Calculated properties

## otherwise H-covered Si(110), reaction GeH3SiH3(g) → GeH3* + SiH3* (dissociative adsorption) at two bonded surface atoms (bare Si and bare Si), 1.25 nm² cell
HSE06-D3(BJ)//r2SCAN+rVV10 with a CCSD(T) cluster correction results
remark: r2SCAN+rVV10 missed its lab check on barriers; a lower path may exist
intrinsic activation energy (adsorbed state to transition state): 0.92 eV
ETS relative to the separated reactants: 0.37 eV
barrier ΔE‡ to the back reaction: 3.06 eV
overall reaction barrier, taken as the largest uphill energy difference from any earlier to any later state: 0.92 eV

## Al + Ag system (two neutral atoms in free space), energies in the center-of-mass system, collision at zero impact parameter, lowest state found
scalar-relativistic MP2 results
remark: not checked against measurements
minimum interatomic separation R_min in a collision at 1 eV: 1.777 Å
minimum interatomic separation R_min in a collision at 3 eV: 1.676 Å
minimum interatomic separation R_min in a collision at 10 eV: 1.484 Å
minimum interatomic separation R_min in a collision at 30 eV: 1.258 Å
minimum interatomic separation R_min in a collision at 100 eV: 1.002 Å
minimum interatomic separation R_min in a collision at 300 eV: 0.765 Å

## a-SiO2 (4.1 OH/nm²), C atom (in C4H12N2Zr; bonded to 3 H and N; one of 4 alike) of the adsorbed product of the step O-H* + O-Zr(NMe2)3* → (O)2Zr(NMe2)2* + HNMe2 (earlier: Zr(NMe2)4 binds at O-H and loses NMe2 as HNMe2), θ = 0.69 nm⁻²
PBEsol ΔSCF on r2SCAN+rVV10 geometries results
remark: its lab check passed, but had no case like this; one small patch, and a learned potential made the glass; the surface is metastable, as it has a lower form; the product may have lower forms
C 1s BE (vs. E_vac of the adsorbate-free surface, one-point calibration to experiment): 291.13 eV

## model 3 of SiO2 on polar 4H-SiC surfaces, C atom (bonded to 4 Si at 1.80 to 1.88 Å; 2.6 Å from the defect's centre; 1.5 Å into the 4H-SiC from the interface at the Si face (0001) of 4H-SiC) at a C dangling bond (backed by three Si, a C adatom on the hollow site) (charge -1; 0.4 Å into the amorphous SiO2 from the interface at the Si face (0001) of 4H-SiC) in a stack
r2SCAN ΔSCF on HSE06 geometries results
remark: atoms' shifts narrowly missed their lab check; one small model of the interface
EB(C 1s, with defect) − EB(C 1s, same atom without defect): -0.72 eV

## Hf–O bond rupture upon HF2⁻ attack on the Hf-silicate model compound Hf(OH)3-OSi(OH)3 in aqueous media, extra explicit waters: 3, etchant: 1 M, path: new group binds to the metal first
LC-ωPBE-D3(BJ)/SMD//B3LYP-D4 results
remark: this method missed its lab check; includes the metal's uptake of water; the metal may hold too few waters; forms with a further bridge, which can be much lower, were left out
ΔG of INT3 vs. separated reactants (bond intact, new ligand other than H2O on the metal, 25 °C): -83.6 kJ/mol
Gibbs free energy of the product complex relative to the separated reactants at 25 °C: -90.4 kJ/mol

## SiH2Cl2(ads) → SiHCl2(ads) + H(ads) on the Rh(111) surface
rev-vdW-DF2 results
remark: this method missed its lab check; it probably has a faster way to split; no saddle was found on the path; a reactant or product has no intact minimum
E_max(proposed path) − E(gas-phase reactant): -0.32 eV

## wurtzite ZnO [P63mc], F on O's site next to Na on Zn's site, charge 0
r2SCAN results
⟨q_Bader⟩ over 2 O atoms at 3.7 Å from the defect centre: -1.27 e
⟨q_Bader⟩ over 2 O atoms at 4.0 Å from the defect centre: -1.27 e
⟨q_Bader⟩ over 2 Zn atoms at 4.2 Å from the defect centre: 1.27 e

## cubic elemental tantalum [Im-3m, #229], (100) equi-biaxial tensile straining with free Poisson relaxation perpendicular to the plane
r2SCAN results
interatomic distance of the Ta-Ta neighbours stretched most by the load at 0% biaxial strain: 3.303 Å
interatomic distance of the Ta-Ta neighbours stretched most by the load at 0.8% biaxial strain: 3.329 Å
interatomic distance of the Ta-Ta neighbours stretched most by the load at 2% biaxial strain: 3.369 Å
interatomic distance of the Ta-Ta neighbours stretched most by the load at 3% biaxial strain: 3.402 Å
interatomic distance of the Ta-Ta neighbours stretched most by the load at 3.5% biaxial strain: 3.419 Å
interatomic distance of the Ta-Ta neighbours stretched most by the load at 3.8% biaxial strain: 3.427 Å

## In- and Nb-codoped o-ZrO2 (Pca2₁), In at 3.12% and Nb at 3.12% of the cation sublattice, σ = 0, Zr30InNbO64 SQS (one configuration), homogeneous P reversal through Pbcm, O anions traversing the metal planes
HSE06 on r2SCAN+rVV10 geometries results
remark: not checked against measurements
energy barrier to polarisation reversal, ΔEb: 161.6 meV per formula unit

## 4H-SiC [P63mc], La on C's site, 4H polytype, hexagonal (h) C site, charge -1, La relaxed off the site, no free-carrier scattering, 1e20 defects/cm³, averaged over directions
PBEsol (partly with r2SCAN force constants) + T-matrix and Boltzmann transport results
remark: the same calculation in r2SCAN missed its lab check on dopants that give free carriers; the defect's scattering is probably a little low; from a small supercell, whose images affect the defect strongly
relative decrease in lattice thermal conductivity κL at 300 K: 76 %
defect contribution to the thermal resistivity at 300 K: 7.3 m K/kW

## elementary step SiH3SiH2* + * → SiH3* + SiH2* on W(110)
harmonic transition-state theory on optB88-vdW//rev-vdW-DF2 results
remark: the same calculation in rev-vdW-DF2 missed its lab check on barriers; the path may rise further; the barrier may be far too high, as the path may not begin at the reactant's lowest pose; only an estimate, as no saddle converged; further bonds break past the saddle
log₁₀(k_−1/s⁻¹), reverse step, per site with θ = 1 for each reacting adsorbate, T = 300 °C: -5.3

## gas-phase reaction Hf(MeCp)2(CH3)2 + cyclo[NHSiH2NHSiH2] → Hf(cyclo[NSiH2NHSiH2])(MeCp)(CH3)2 + MeCpH, second reactant: a molecular model of a silazane ring of two Si; surface modeled: silicon nitride; MeCpH: 1-methylcyclopentadiene
transition-state theory with Eckart tunneling on PBE0-D3(BJ)//ωB97X-D3(BJ) results
remark: not checked against measurements; a structure keeps a stray imaginary mode
log₁₀ of the second-order rate constant (cm³ molecule⁻¹ s⁻¹) in the infinite-pressure limit at 100 °C: -30.6
log₁₀ of the second-order rate constant (cm³ molecule⁻¹ s⁻¹) in the infinite-pressure limit at 200 °C: -27.5
log₁₀ of the second-order rate constant (cm³ molecule⁻¹ s⁻¹) in the infinite-pressure limit at 300 °C: -25.4
log₁₀ of the second-order rate constant (cm³ molecule⁻¹ s⁻¹) in the infinite-pressure limit at 400 °C: -23.9

## gas-phase dissociative ionization e⁻ + SiCl2(OSiMe3) → SiCl2 + OSiMe3⁺ (rearranged) + 2 e⁻
r2SCAN-D4//ωB97X-D3(BJ) results
remark: not checked against measurements
thermochemical onset at 0 K: 10.12 eV

## a-HfO2 (6.7 OH/nm²), reaction [C6H6N]* + MoCl5 → Cl* + [C6H6N]MoCl4 at a full inhibitor layer of aniline (bound by aniline + OH* → C6H6N* + H2O; 4.2 per nm²), cell footprint 1.19 nm²
rev-vdW-DF2//r2SCAN+rVV10 results
remark: not checked against measurements; one patch of a glass that a learned potential made; the separated products may be too high
net reaction energy with reactants and products at infinite separation: -0.97 eV

## rutile titanium(IV) oxide, Al_Ti defect, charge 0, spin 1/2, about C1 symmetry, nucleus: O with 2 Ti at 1.92 to 1.94 Å and 1 Al at 1.94 Å, 2.7 Å from the atom with the most spin
PBEsol on HSE06 geometries results
remark: the sign means little, as η is near 1
¹⁷O NQCC: 1.12 MHz

## fluorite-type cobalt disilicide
PBEsol + Boltzmann transport with electron-phonon scattering results
remark: the same calculation in r2SCAN missed its lab check on Hall coefficients for a constant mean free path
low-field ordinary Hall constant at 295 K (positive if hole-like): 2.15 ×10⁻¹⁰ m³/C
phonon-limited μH(295 K): 24 cm²/(V s)

## the reaction HN(CH3)2* → N(CH3)2* + H* on Si-terminated HfSi(210) (axes b < c < a)
harmonic transition-state theory on RPBE//rev-vdW-DF2 results
log10(k1/s⁻¹), forward step, T = 200 °C: 3.5
log10(k1/s⁻¹), forward step, T = 300 °C: 5.2
log10(k1/s⁻¹), forward step, T = 400 °C: 6.5
log₁₀(k_−1/s⁻¹), reverse step, per site with θ = 1 for each reacting adsorbate, T = 300 °C: 7.2
base-10 logarithm of the reactive sticking coefficient at 300 °C: -5.4

## slab model of the monoclinic ZrO2 (-111) surface (P21/c, free-standing, 5 cation layers), surface loading of 4 HF for every 44 Å² of each face
one-shot HSE06 on r2SCAN+rVV10 orbitals and geometries results
remark: not checked against measurements; sensitive to the arrangement of H
shift in bulk-based ionization potential from the bare-slab value (averaged over both surfaces): -0.42 eV

## gaseous GaCl3(OMe2)⁻, doublet, in loosely held pieces, anion of: trichloro(dimethyl ether)gallium
ωB97X-D3(BJ) results
ZPVE: 2.291 eV

## transition state for the gas-phase silylation reaction Al(CH3)2Cl + SiH4 → Al(SiH3)(CH3)2 + HCl, on the singlet potential energy surface
ωB97X-D3(BJ) results
breaking Al–Cl bond length: 2.48 Å
Mayer bond index of the breaking Al···Cl bond: 0.46
breaking H–Si bond length: 2.12 Å
Mayer bond index of the breaking H···Si bond: 0.20
bond-forming Al···Si distance: 2.53 Å
Mayer bond order of the forming Al-Si bond: 0.66

## θ-aluminum(III) oxide, nearest-neighbor V_Al–F_O pair, minimum-energy configuration at every charge state
r2SCAN results
remark: not checked against measurements
P_min (q = -2, EF at VBM), lowest principal value of the elastic dipole tensor Pij (P > 0 for expansion): -20.3 eV
median eigenvalue of Pij for q = -2 and EF = Ev (positive = lattice expansion): 2.1 eV
maximum eigenvalue of the elastic dipole tensor Pij for q = -2 and EF = E_VBM (positive = expansive): 8.2 eV

## gas-phase ion-pair formation e⁻ + Si(OH)(OEt)2 → Si(OH)(OEt)⁺ + OEt⁻ + e⁻
ωB97M-V//ωB97X-D3(BJ) results
remark: not checked against measurements
thermochemical onset at 0 K: 9.74 eV

## tetragonal (P42/nmc) HfO2 with La on 3.12% of the cation sites and F on 1.56% of the anion sites, stress-free, one quasi-random Hf31LaO63F cell
r2SCAN+rVV10 results
effective number of nearest neighbors of La: 7.7
mean La bond length: 2.407 Å
effective number of nearest neighbors of Hf: 6.5
mean Hf bond length: 2.133 Å
effective number of nearest neighbors of O: 3.3
mean O bond length: 2.138 Å

## Σ21 (111) twist grain boundary in fcc Au
PBEsol results
remark: not checked against measurements
work of separation into two free surfaces: 1.80 J m-2

## MnP-type NiSi(010) with one Ru adatom per surface cell, surface area per cell: 114 Å²
r2SCAN + Boltzmann transport results
remark: this method missed its lab check on pure metals
complement of the specularity parameter, 1 - p (0 for specular scattering): 0.730
surface-scattering contribution to the resistivity–thickness product per surface, thick-film limit, averaged over current directions: 15.84 μΩ cm nm
surface-scattering contribution to the resistivity–thickness product per surface, thick-film limit, current along [100]: 11.71 μΩ cm nm
surface-scattering contribution to the resistivity–thickness product per surface, thick-film limit, current along [001]: 19.96 μΩ cm nm
cross section for diffuse scattering per defect: 38.4 Å²
Δ(ρd) at 1 defect/nm², relative to the clean surface: 8.33 μΩ cm nm

## Ta(CH3C(CH2)(CH3)N)(N(CH3)2)3 adsorbed on Al-terminated Al3Ta(110)
rev-vdW-DF2 results
remark: this method missed its lab check; some starts fell apart, so it may be short-lived
formation energy (reference phases: Ta(s), CH4(g), NH3(g), H2(g)): 5.29 eV

## the reaction AlH(CH3)Cl* → Al(CH3)Cl* + H* on Al/Sc-terminated Al3Sc(111)
harmonic transition-state theory on r2SCAN+rVV10//rev-vdW-DF2 results
remark: the same calculation in rev-vdW-DF2 missed its lab check on barriers
log10(k1/s⁻¹), forward step, T = 200 °C: 13.0
log10(k1/s⁻¹), forward step, T = 300 °C: 13.1
log10(k1/s⁻¹), forward step, T = 400 °C: 13.0
log₁₀(k_−1/s⁻¹), reverse step, per site with θ = 1 for each reacting adsorbate, T = 300 °C: 9.0
base-10 logarithm of the reactive sticking coefficient at 300 °C: 0.0

## diamond-cubic germanium, Ni_i defect, charge state q = 0
r2SCAN + T-matrix and Boltzmann transport results
remark: this method missed its lab check; rough, as an atom is too loosely held to be harmonic
κL at 300 K with 1 × 10¹⁷ defects/cm³: 60.3 W/mK
κph (T = 300 K, n_def = 1 × 10¹⁸ cm⁻³): 59.9 W/mK
lattice thermal conductivity at 300 K for a defect concentration of 1 × 10¹⁹ cm⁻³: 56.1 W/mK
κ_latt(300 K) at a defect concentration of 1×10²⁰ cm⁻³: 41.2 W/mK
phonon thermal conductivity at 300 K and a defect density of 1 × 10²¹ cm⁻³: 21.4 W/mK

## InGaZnO4 (amorphous, quench rate = 3 K/ps), Zn atom (bonded to 4 O; 3.89 Å from the defect) at an O vacancy (charge 0; the missing O was bonded to 2 In and 1 Zn; nearest metals Zn at 1.6 Å, In at 1.9 Å, In at 1.9 Å, Ga at 3.3 Å and Zn at 3.6 Å)
r2SCAN results
remark: such values missed their lab check; a learned potential made the glass
electric quadrupole interaction constant C_Q(⁶⁷Zn): -20.8 MHz
asymmetry ηQ of the quadrupole coupling tensor: 0.75

## amorphous WSi2, without spin
r2SCAN results
remark: not checked against measurements; a learned potential made the glass
ρm: 9.02 g/cc
density of states at the Fermi level: 0.32 states/(eV atom)

## Sr5Ti4O13 in the Ruddlesden-Popper structure, C2/c phase under +0.5% (001) epitaxial strain, Ruddlesden-Popper aristotype axes chosen so that a ≤ b
LDA results
remark: the same calculation in r2SCAN+rVV10 missed its lab check; functionals disagree on whether it's polar; r2SCAN+rVV10 missed a lab check of how strain shifts anatase's soft mode
wavenumber of the soft transverse optical phonon polarised along a: 44 cm-1
polar soft-mode frequency ωSM along b: 44 cm-1
polar soft-mode frequency ωSM along c: 174 cm-1
soft-mode fraction of the ionic dielectric constant along a: 0.43
proportion of the ionic dielectric response along b arising from the soft phonon: 0.43
soft-mode fraction of the ionic dielectric constant along c: 0.13

## Sb-doped 3C-SiC (F-43m) with 6.25% of the Si sites substituted (3.0×10²¹ cm⁻³), regularly spaced neutral dopants, constrained to the pristine r2SCAN cell, no SO coupling
r2SCAN results
remark: the same calculation in HSE06 missed its lab check
Fermi level relative to the valence band maximum: 2.624 eV
optical effective mass of the conduction electrons: 0.418 m_e
bare plasma energy: 3.16 eV